Calculated properties

We ran PBE0-D3(BJ) on gaseous SbMe2Ph and found that its shortest Sb–C bond distance between the central atom and a ligand is 2.150 angstrom, its longest center-to-ligand Sb-C distance is 2.155 angstrom, its partial charge on the central Sb from IAO population analysis is 0.74 e and its Bader charge of the central Sb atom is 1.10 e. When adsorbed CO on Al-terminated RuAl(100) carrying 5.6 pre-adsorbed C per nm² (surface cell area 1.07 nm²) is calculated with rev-vdW-DF2 (remark: the surface itself rearranges), the minimum adsorbate–surface C–Ru distance is 1.84 angstrom and the d_C–O of the adsorbed species is 1.18 angstrom.